a-InGaZnO (In:Ga:Zn = 2:1:1), O atom (bonded to 4 In at 2.09 to 2.53 Å), quenched structure 8, no defects / r2SCAN with semicore states (remark: such values missed their lab check; a learned potential made the glass) / quadrupole coupling C_Q of ¹⁷O: -3.14 MHz